Computed values

At the r2SCAN+SOC level, Hg2PoTe [P4/mmm] (+1% uniaxial strain along [110]) shows a volume of 30 Å³ per atom. According to r2SCAN+D3(BJ), CdZn6Se7 [R3m] ((0001) plane strained biaxially by -0.75%) has a volume of 23 Å³ per atom. At the vdW-DF-cx level, K2MgCl2Br2 [I4/mmm] shows a volume of 29 Å³ per atom. According to r²SCAN, SrRh2O6 [P-31m] (remark: doubtful) has a volume of 14 Å³ per atom. At the r²SCAN level, PtZn8 [I4/mmm] ((001) plane strained biaxially by +1%) shows a volume of 14 Å³ per atom. According to GGA-PBEsol, Sr2Rh2Pt [Immm] has a volume of 22 Å³ per atom. According to HSE06, Ca3PClBr2 [P4/mmm] has a volume of 28 Å³ per atom. According to GGA-PBEsol, Zr2TiNbSi4 [Pm] has a volume of 16 Å³ per atom. According to revTPSS, Ti2MoNi [P4/mmm] has a volume of 14 Å³ per atom. According to r²SCAN, KYFeCl6 [P312] has a volume of 29 Å³ per atom. At the GGA-PBEsol level, Sr2ScTaO6 [P4/mmm] (uniaxial strain ∥ [001]: +1.5%) shows a volume of 13 Å³ per atom. At the PET-OMAD-S (machine-learned potential) level, MgHgSe2 [Cm] shows a volume of 27 Å³ per atom. According to r²SCAN, NiPd3Au2Sn8 [Pm] has a volume of 21 Å³ per atom. According to PET-OMAD-S (machine-learned potential), Ru2Al3 [I4/mmm] has a volume of 13 Å³ per atom. At the r2SCAN+D3(BJ) level, Hf4SnS9Se [P3m1] (pressure: 4 GPa) shows a volume of 21 Å³ per atom. According to GGA-PBEsol, In3B2SbAs4 [Imm2] has a volume of 23 Å³ per atom.